According to LDA, a Pb dopant on an In site (Pb_In) in beta-indium monoselenide (1 in 16) (remark: doubtful: it includes the strain energy of another functional's geometry) has a substitution energy E_sub of 1.22 eV.
According to GGA-PBEsol, a Te dopant on a S site (Te_S) in Hf2Si2SeS (No. 99) (1 in 4) (remark: doubtful: it includes the strain energy of another functional's geometry) has a substitution energy E_sub of 2.55 eV.
At the PET-OMat-S (machine-learned potential) level, a Zr dopant on an Y site (Zr_Y) in intermetallic YCoGa5 (No. 123) (1 in 4) shows a substitution energy E_sub of 0.13 eV.
According to SevenNet-0+D3(BJ) (machine-learned potential), a Se dopant on a Sb site (Se_Sb) in In3As2Sb (No. 119) (1 in 5) has a substitution energy E_sub of -0.76 eV.
According to PBE+D3(BJ), S substituting for Se (next to 3 Bi) in MnBi2Se2Te2 (P1) (1 in 8) has a substitution energy E_sub of -0.12 eV.
At the GGA-PBEsol level, a Ge dopant on a P site (Ge_P) (next to 3 Al and 1 In) in CuPt-ordered InAlP2 (No. 160) (1 in 14) shows a substitution energy E_sub of 1.92 eV.
According to SevenNet-l3i5 (machine-learned potential), an O dopant on a N site (O_N) (site 4 of 6) in InAlN2 (indium aluminum nitride) (No. 8) (1 in 18) has a substitution energy E_sub of -2.38 eV.
According to revPBE, a Pb dopant on a Ga site (Pb_Ga) in ScIn2GaO6 (scandium indium gallium oxide) (No. 146) (1 in 4) (remark: doubtful: it includes the strain energy of another functional's geometry) has a substitution energy E_sub of 3.10 eV.
At the SevenNet-l3i5 (machine-learned potential) level, a P dopant on a Se site (P_Se) in NaInSe2 (sodium indium selenide) (No. 166) (1 in 14) shows a substitution energy E_sub of 1.54 eV.
At the LDA level, a Bi dopant on a Se site (Bi_Se) in HfZrS3Se (No. 156) (1 in 4) (remark: doubtful: it includes the strain energy of another functional's geometry) shows a substitution energy E_sub of 2.46 eV.
At the PET-OMat-S (machine-learned potential) level, a Sc dopant on a Ta site (Sc_Ta) in TaW2Si6 (tantalum tungsten silicide) (No. 12) (1 in 5) shows a substitution energy E_sub of 0.75 eV.
According to PET-OMAD-S+D3(BJ) (machine-learned potential), an In dopant on a Sn site (In_Sn) (site 2 of 2) in Sn3GeO8 (No. 65) (1 in 6) has a substitution energy E_sub of 2.07 eV.
According to GGA-PBE, a Se dopant on a N site (Se_N) in rock-salt titanium nitride (1 in 16) (remark: doubtful: it includes the strain energy of another functional's geometry) has a substitution energy E_sub of 4.85 eV.
At the GGA-PBE level, a Ge dopant on a B site (Ge_B) in calcite-type aluminum orthoborate (No. 167) (1 in 8) shows a substitution energy E_sub of 5.85 eV.
At the GGA-PBE level, Sc substituting for Zr in HfZrTiN3 (P3m1) (1 in 4) shows a substitution energy E_sub of -0.61 eV.
According to LDA, a B dopant on a Si site (B_Si) (next to 1 Si and 3 Sn) in SnSi2 (tin silicide) (No. 164) (1 in 16) (remark: doubtful) has a substitution energy E_sub of 0.68 eV.
At the GGA-PBEsol level, a Si substitutional (Si_Ge) in diamond-cubic germanium (1 in 32) shows a substitution energy E_sub of 0.07 eV.
At the PBE+D3(BJ) level, a Zn dopant on an Al site (Zn_Al) (site 2 of 4) in Al4Se3S (No. 156) (1 in 16) (remark: doubtful) shows a substitution energy E_sub of 1.02 eV.
At the PET-OMAD-S (machine-learned potential) level, a Ge dopant on a P site (Ge_P) in langasite-type Ba3Zn3P2TeO14 (1 in 4) shows a substitution energy E_sub of 4.03 eV.
At the r2SCAN+rVV10 level, Hf substituting for Nb in K2TaNbO6 (R3m) (1 in 4) (remark: doubtful: it includes the strain energy of another functional's geometry) shows a substitution energy E_sub of -0.02 eV.
According to GGA-PBEsol, a B dopant on a Ge site (B_Ge) (site 2 of 2) in Ge2PbC3 (No. 156) (1 in 8) has a substitution energy E_sub of 0.24 eV.
At the r2SCAN+rVV10 level, a Bi dopant on a Hf site (Bi_Hf) in TiHfSe4 (titanium hafnium selenide) (No. 164) (1 in 4) (remark: doubtful: it includes the strain energy of another functional's geometry) shows a substitution energy E_sub of 4.85 eV.
According to PET-OMAD-S (machine-learned potential), a Nb dopant on a Mo site (Nb_Mo) (site 1 of 2) in MoN (molybdenum mononitride) (No. 194) (1 in 16) has a substitution energy E_sub of -1.61 eV.
According to PET-OMAD-S (machine-learned potential), an As dopant on a Se site (As_Se) (next to 2 Ge and 1 Sn) in SnGeSe4 (No. 10) (1 in 16) (remark: doubtful: it includes the strain energy of another functional's geometry) has a substitution energy E_sub of 0.96 eV.
According to vdW-DF-cx, a Hg dopant on a Cd site (Hg_Cd) in LiCdC12 (lithium cadmium carbide) (No. 191) (1 in 4) (remark: doubtful: it includes the strain energy of another functional's geometry) has a substitution energy E_sub of -0.43 eV.
At the GGA-PBEsol level, Se substituting for P in Ga4PN3 (P-43m) (1 in 4) (remark: doubtful) shows a substitution energy E_sub of -0.15 eV.
At the GGA-PBEsol level, a Ba substitutional (Ba_Rb) in Rb (rubidium) (No. 229) (1 in 32) shows a substitution energy E_sub of 0.60 eV.
At the GGA-PBEsol level, Pb substituting for In in In (I4/mmm) (1 in 27) shows a substitution energy E_sub of 0.02 eV.
At the MACE-MPA-0 (machine-learned potential) level, a Bi dopant on a Te site (Bi_Te) in Sn2S3Te (No. 166) (1 in 4) shows a substitution energy E_sub of 0.83 eV.
At the r²SCAN level, Ga substituting for Ge (site 3 of 6) in SnGe6Si3 (R3m) (1 in 18) shows a substitution energy E_sub of 0.06 eV.
At the PET-OMat-S (machine-learned potential) level, a Co dopant on a Si site (Co_Si) (next to 2 C) in CSi3 (No. 115) (1 in 24) shows a substitution energy E_sub of -0.76 eV.
According to MACE-MPA-0 (machine-learned potential), a Cl dopant on a Se site (Cl_Se) in CdHg2SeTe2 (No. 156) (1 in 4) has a substitution energy E_sub of -0.41 eV.